Simulation summary

formula; symmetry; experimental value; method; result
tantalum ditelluride; R-3m; -; r²SCAN+rVV10; "ε_1 at 633 nm 2.4; imaginary part of the dielectric function at 633 nm 6.1"
ZrPd2Cd; Fm-3m; -; DFT (r2SCAN); "imaginary part of the dielectric constant due to interband transitions at 0.5 eV 97; imaginary part of the dielectric constant due to interband transitions at 0.75 eV 55; imaginary part of the dielectric constant due to interband transitions at 1 eV 14; imaginary part of the dielectric constant due to interband transitions at 1.25 eV 6.4; imaginary part of the dielectric constant due to interband transitions at 1.5 eV 4.9; imaginary part of the dielectric constant due to interband transitions at 2 eV 9.0"
NiPt3Al; Cmcm; -; DFT (r2SCAN); "nickel 3d occupation number per atom 8.7; centroid of the occupied Ni 3d PDOS (E_F = 0) -2.07 eV; platinum 5d occupation number per atom 9.0; centroid of the occupied Pt 5d PDOS (E_F = 0) -3.71 eV; aluminum 3p occupation number per atom 2.3; centroid of the occupied Al 3p PDOS (E_F = 0) -4.91 eV"
PaSeSBr; P3m1; -; r²SCAN+rVV10 shifted to the HSE06 gap; "calculated absorption threshold measured from the band-gap energy 0.06 eV; photon energy hν at the 10 per micron onset of direct absorption 2.24 eV; optical absorption coefficient for vertical transitions at a wavelength of 589 nm 0.00 per μm; maximum theoretical PV efficiency for a 0.5-micrometer-thick absorber (direct absorption only) 18.1 %"
C9H14Br5Cu2N; P-1; -; r²SCAN+rVV10; "C45 -1.0 GPa; C46 -1.7 GPa; C56 2.2 GPa"
Pd2Ga; Pnma; -; DFT (r2SCAN); "ratio of absorption cross-section to particle volume for a small sphere suspended in water at wavelengths of 400 to 700 nm 20 μm²/μm³; ratio of absorption cross-section to particle volume for a small sphere suspended in water at wavelengths of 700 to 1350 nm 4.7 μm²/μm³"
Sr2Pt3AuZn4; P-4m2; -; DFT (r2SCAN); Fermi-level density of states g(E_F) in the presence of SOC 0.36 per eV per atom
CoPtGe2; Pmc21; -; DFT (r2SCAN); "plasma energy ħω_p 3.54 eV; √⟨v_F²⟩ 6.53 ×10⁵ m/s; resistivity–mean free path product (ρλ) 26.1 ×10⁻¹⁶ Ω m²; lowest Drude plasma frequency 2.51 eV; maximum Drude plasma frequency 4.93 eV; ρλ product along the best axis 13.7 ×10⁻¹⁶ Ω m²"
iron(II) titanate; P1; FeTiO3 (ilmenite, R-3): Néel temperature = 57 K (natural ilmenite, lunar and terrestrial samples, Mössbauer spectroscopy), Curie-Weiss temperature = 17 K; r²SCAN+U; "Néel temperature 20 K; mean-field ordering temperature 65 K; Curie–Weiss θ 44 K; magnon bandwidth 15 meV; highest magnon speed 1.2 km s⁻¹"
BaCo4B4; P42/n; -; DFT (r2SCAN); "Ba 5d contribution to N(E_F) in states per eV per Ba atom 0.19; Co 3d contribution to N(E_F) in states per eV per Co atom 0.49; B 2p contribution to N(E_F) in states per eV per B atom 0.18"
Y2MnRu5B2; P4/mbm; -; DFT (r2SCAN); Mn local moment 3.47 μ_B
C8H4ClN2OTl; P21/c; -; r²SCAN+rVV10; "density of states effective mass for electrons 8.3 m₀; effective conduction band density of states (300 K) 6.1e+20 cm^-3; gap to the next-higher conduction band 0.00 eV; hole eff. mass 16 m₀; hole density-of-states effective mass 11 m₀; valence band effective density of states N_v at room temperature 8.6e+20 cm^-3"
BiCu2O4; I41/a; -; DFT (r2SCAN); "bismuth 6s occupation number per atom 1.8; bismuth 6s band centre (filled states only, valence band top at zero) -8.84 eV; bismuth 6p occupation number per atom 1.3; bismuth 6p band centre (filled states only, valence band top at zero) -4.42 eV; copper 3d occupation number per atom 9.1; copper 3d band centre (filled states only, valence band top at zero) -3.26 eV"
Cu2ZnAl; P4/mmm; -; DFT (r2SCAN); formation energy -0.2 eV atom⁻¹
HfNiIr; P63/mmc; -; DFT (r2SCAN); resistivity–mean free path product along the worst axis 13.8 ×10⁻¹⁶ Ω m²
BaFe2(SeO3)4; P2/c; -; r²SCAN+U; "average Bader charge of Ba 1.72 e; average Bader charge of Fe 2.00 e; average Bader charge of Se 2.08 e; average Bader charge of O -1.17 e"